Calculated properties

formula	symmetry	case	experimental value	functional	remark	result
orthorhombic Pb3CdSeTe3(010) slab	Amm2	13.2 Å thin film	-	PET-OMat-S (machine-learned potential)	doubtful: the cell's symmetry or starting geometry may have kept it from a lower structure	surface energy 0.34 J/m2
hexagonal Zr5Si4	P63/mcm	arsenic substituting for silicon (13-fold site), 1-in-16 replacement	-	DFT-r2SCAN	-	density of states within about 0.4 eV of the Fermi level 0.441 states/eV per atom
monoclinic MgSn4Se5	C2/m	-	-	DFT-HSE06	-	volume 26.2 Å³/atom
tetragonal La2NbIr4Ge3	P-4m2	neutral lanthanum-site vacancy, 30-atom supercell, elemental reference states	-	DFT-HSE06	doubtful: it includes the strain energy of another functional's geometry	formation energy 4.78 eV
orthorhombic Mg5Sc6Al	Cmmm	neutral hydrogen in an interstitial position, 36-site supercell	-	HSE12s	-	density of states within about 0.4 eV of the Fermi level 0.686 states/eV per atom
rhombohedral CdGaAsS	R3m	-	-	GLLB-SC	-	hole mass (harmonic mean over directions) 0.141 m_e
L12 TiPt3	-	cobalt substituting for platinum, 1-in-24 replacement	-	DFT-HSE06	doubtful: it includes the strain energy of another functional's geometry	substitution energy 1.47 eV
In4GaN5	Imm2	(100) surface, 5.2 Å film	-	DFT-PBEsol	-	ionization energy 5.20 eV
BaAg3In	I4mm	(100) surface, 10.0 Å film	-	DFT-HSE06	-	calculated band gap 0.00 eV
tetragonal PtAuAgZn	P4mm	nickel substituting for platinum, 1-in-8 replacement	-	MACE-MPA-0 (machine-learned potential)	-	substitution energy 0.69 eV
tetragonal Zr2Ru3In	P4/mmm	-	-	mTASK	-	density of states within about 0.4 eV of the Fermi level 0.339 states/eV per atom
chalcopyrite CuGaS2	-	-	band gap 2.43 eV (chalcopyrite, direct)	DFT (LDA)	-	calculated widest gap near the Fermi level 0.766 eV; calculated gap between filled and empty levels 0.766 eV